ωB97M-V//PBE0-D3(BJ) run on gas-phase reaction TiF4 + NH3 → TiF3(NH2) + HF (remark: not checked against measurements; the saddle lies below the separated products; the barrier from the reactants' complex may be much higher) finished: enthalpy of activation, ΔH‡, at T = 298 K for a single step, with separated reactants as the zero of enthalpy = 75.6 kJ/mol, one-step free-energy barrier at T = 298 K and p = 1 bar, measured from the isolated reactants = 115 kJ/mol, one-step free-energy barrier at T = 500 K and p = 1 bar, measured from the isolated reactants = 142 kJ/mol, one-step free-energy barrier at T = 700 K and p = 1 bar, measured from the isolated reactants = 168 kJ/mol
DD-r2SCAN run on diamond cubic Si [Fd-3m], Ga on Si's site next to interstitial C, net spin 1 μB at charge 0 and 0 μB at charge -1, in a metastable form at charge -1 finished: (0/−) acceptor level above the valence band = 1.03 eV, (0/−) acceptor level below the conduction band = 0.12 eV